At the DFT (PBE) level, Al1 As1 B1 Sb1(11-20) surface [R3m, #160] (3.9 Å thick film) shows a surface energy per unit area of 0.57 J m-2.
According to DFT (PBEsol), a Be_S^0 center (site 1 of 3) in Be4 Cd1 S3 Se2 [R3m, #160] (40-atom supercell, referenced to the pure elements) has a formation enthalpy of 6.99 eV.
At the DFT (PBE) level, a (010) film of SiCO4 (about 8 Å thick (on the ordered crystal's own axes)) shows a calculated smallest direct gap of 5.579 eV.
At the PET-OMat-S (machine-learned potential) level, Ge2 S5 Sb2 [Cm, #8] shows an E_form of -0.21 eV atom⁻¹.
According to DFT (PBE), a Sb_Sn center in C1 Ge1 Si1 Sn1 [P3m1, #156] (site fraction 1/9) (remark: doubtful: it includes the strain energy of another functional's geometry) has a ΔE_sub of 1.18 eV.
At the DFT-LDA level, Hf1 O4 Sn1(001) surface [P2_1/c, #14] (8.0 Å thick film) (remark: doubtful: it includes the strain energy of another functional's geometry) shows a surface energy per unit area of 1.81 J m-2.
At the DFT (PBE) level, ordered Sn0.5Ge0.5(0001) surface [R-3m, #166] (hydrogen-terminated film, 21.2 Å thick) (remark: doubtful: it includes the strain energy of another functional's geometry) shows an E_surf with the bulk solid and H2 molecules as reference states of 0.354 J m-2.
According to MS2, Li4SO [P4/mmm] (remark: doubtful: the cell and its end members may not have kept one structure) has an E_mix (ref. Li2O and Li2S, both Fm-3m) of 124.7 meV atom⁻¹.
At the PBE+D3(BJ) level, a free-standing 2D crystal of Se4 Sn1 Ti1 [C2/m, #12] (2-layer stack) shows a cleavage energy Ecl of 0.42 J m-2.
According to PET-OMAD-S (machine-learned potential), a v_Ni^0 center (site 1 of 2) in Al5 Ni3 [C2/m, #12] (supercell of 32 atoms, under aluminum-rich conditions) has a formation enthalpy of 1.04 eV.
According to PBE+D3(BJ), ordered WSe1.25Te0.75 [Cm, #8] has a lattice parameter a of 27.11 Å, a b lattice parameter of 3.361 Å and a cell length c of 5.800 Å.
According to DFT (PBEsol), a Sc_As^0 center in rock-salt ScAs [Fm-3m, #225] (supercell of 32 atoms, under arsenic-rich conditions) has a formation enthalpy of 7.53 eV.
At the PET-OMat-S (machine-learned potential) level, the (11-20) surface of Al2PAs [R3m] (9.9 Å film) shows a surface energy per unit area of 0.78 J m-2.
According to MACE-MPA-0 (machine-learned potential), Fe5 Ni1 [Cmmm, #65] (remark: without LO-TO splitting) has a maximum zone-center phonon frequency (no LO-TO splitting) of 250 cm⁻¹.
According to r2SCAN meta-GGA, Co1 Ge1 Ni1 Si1(100) surface [P2_1, #4] (9.2 Å thick film) has an electron work function of 4.78 eV.
According to DFT (PBEsol), Si5 Sn1 [P2/m, #10] has a calculated electronic band gap of 0.00 eV.
According to DFT (PBEsol), Br4 Cd3 F2 [I4/mmm, #139] has a lattice parameter a of 7.921 Å, a cell length c of 8.476 Å, a crystal density of 4.340 g/cm3, a mean distance to the closest neighbouring atom of 2.411 Å and a Br–neighbour distance averaged over the 3 closest atoms of 2.751 Å.
According to DFT (PBE), As1 Nb1 Si1(100) surface [P4/nmm, #129] (10.5 Å thick film) has an electron work function of 4.42 eV.
According to DFT (PBE), the (0001) facet of low quartz (SiO2) (9.1 Å thick film) has a calculated electronic band gap of 3.78 eV. When bulk SiO2 (quartz, P3121) is measured, the band gap is 9.0 eV (approximate).
According to r2SCAN+rVV10, a free-standing 2D crystal of S2 Se2 Sn1 Zr1 [P2/m, #10] (3-layer stack) has a calculated electronic band gap of 0.00 eV.
According to PET-OMat-S+D3(BJ) (machine-learned potential), a neutral Zn-on-Ge antisite in ZnGeN2 [P3m1] (36-atom cell, from the pure elements) has a formation enthalpy of 0.68 eV.
At the DFT (PBEsol) level, Ni1 Si1 V1(110) surface [F-43m, #216] (9.6 Å thick film) shows a mean distance to the closest neighbouring atom of 2.304 Å, a slab thickness d between the centres of the outermost atoms of 7.822 Å and a minimum atomic pair distance r_min of 2.257 Å.
According to HSE06@PBE, BaSO3 [P21/m] has a calculated electronic band gap of 5.81 eV.
At the SevenNet-0 (machine-learned potential) level, a Pt_Co center in cubic CoGe (site fraction 1/16) shows a ΔE_sub of 0.15 eV.
According to DFT (PBE), Mo1 O9 W2 [Cmmm, #65] has a bulk elastic modulus of 171 GPa.
According to SCAN, ordered Ga0.2Al0.8Sb(100) surface [Imm2, #44] (6.5 Å thick film) has an IP of 5.05 eV.
According to PET-MAD-S 1.6 (machine-learned potential), an Al_Si center (6-fold site) in Nb1 Re1 Si1 [P31m, #157] (site fraction 1/9) has a ΔE_sub of 0.68 eV.
At the DFT (PBEsol) level, Al2 Ti1(111) surface [Fm-3m, #225] (10.7 Å thick film) (remark: doubtful: the cells may differ in a second way, such as a distortion that only some of them made, so their differences needn't come from the stated change) shows a mean distance to the closest neighbouring atom of 2.588 Å, a slab thickness d between the centres of the outermost atoms of 6.673 Å and a minimum atomic pair distance r_min of 2.556 Å.
At the PBE+D3 level, wurtzite GaP(10-10) surface (10.0 Å thick film) shows a conduction band minimum below the vacuum level of 3.63 eV. Measurements on GaP (cubic, F-43m) find an electron affinity of 4 eV.
According to DFT (PBEsol), F8 Mn3 Zn1 [P2/m, #10] has a calculated electronic band gap of 0.94 eV.
According to DFT (PBEsol), Cs2 Rb1 [Fmmm, #69] has a DOS within ~0.4 eV of EF of 1.077 states/eV per atom.
At the DFT (PBEsol) level, B3 TiC(110) surface (14.9 Å thick film) shows a conduction band minimum below the vacuum level of 3.41 eV.